Simulation summary

At the SCAN level, Ti$_{2}$Mo$_{2}$Ru (I4/mmm, #139) shows a density of states within about 0.2 eV of the Fermi energy of 0.471 states/eV per atom.
At the GGA-PBEsol level, LiAgPtSn (F$\bar{4}$3m, #216) shows a density of states within about 0.2 eV of the Fermi energy of 0.312 states/eV per atom, a mean Fermi velocity ⟨v$_{F}$⟩ of 10.38 10⁵ m/s, a modulus of rigidity (Hill average) of 19.71 GPa, a Young's modulus (Voigt–Reuss–Hill average) of 55.95 GPa, a single-crystal elastic constant C11 of 117.2 GPa and a single-crystal elastic constant C12 of 114.6 GPa.
According to mBEEF, ZrTe$_{2}$S (P2$_{1}$/m, #11) (with the lattice vectors of TiTe$_{2}$S) has a density of states within about 0.2 eV of the Fermi energy of 0.196 states/eV per atom.
At the HSE level, NbCoNiSi$_{2}$ (I$\bar{4}$m2, #119) shows a density of states within about 0.2 eV of the Fermi energy of 0.229 states/eV per atom, a spin polarization around the Fermi energy of -38.77 % and a highest spin moment of any atom of 1.478 Bohr magnetons.